Simulation summary

| crystal | system | method | remark | reaction energy E_rxn, non-interacting separate adsorbates [eV] |
|---|---|---|---|---|
| reaction Mo(PhEt)* + O* → Mo* + cyclo[C(CH2CH3)(O)CHCHCHCHCH]* on Mo(110) | PhEt: ethylbenzene | r2SCAN+rVV10//rev-vdW-DF2 | this method puts whole depositions too far uphill | 1.91 |
| reaction Ru(tmm)* + O* → Ru(CH2C(CH)CH2)* + OH* on Ru(0001) | tmm: trimethylenemethane | rev-vdW-DF2 | this method puts whole depositions too far uphill | 0.33 |